At the rev-vdW-DF2 level, the band of the symmetric N-H stretch of weakly hydrogen-bonded NH2 bonded to Si (7 modes per cell) at the reacting site before the step N-H* + MoCl5 → N-MoCl4* + HCl on β-Si3N4(0001) with 6.0 NH2 and 6.0 NH per nm² (1.5 nm² cell) shows a mean bond length ⟨r⟩ of the stretching bonds of 1.021 Å.
At the r2SCAN+rVV10 level, the band of the Si-H stretch of SiH bonded to Ge and two Si (one mode per cell) at the reacting site before the step SiH2Cl2(g) → SiH2Cl* + Cl* (at two bonded surface atoms (bare Ge and bare Ge)) on otherwise H-covered Si(110) (1.3 nm² cell) shows a mean bond length ⟨r⟩ of the stretching bonds of 1.497 Å and a bond-projected interatomic force constant in Cartesian coordinates of 15.6 eV/Å².
According to PBEsol, the band of the symmetric C-H stretch of CH2 bonded to C and N (one mode per cell) at the reacting site after the step O-H* + O-Hf(NEtMe)3* → (O)2Hf(NEtMe)2* + HNEtMe (earlier: Hf(NEtMe)4 binds at O-H and loses NEtMe as HNEtMe) on amorphous SiO2 surface with 4.1 OH groups per nm² (1.5 nm² surface cell) (remark: one small patch, and a learned potential made the glass; the product may have lower forms) has a mean bond length ⟨r⟩ of the stretching bonds of 1.111 Å.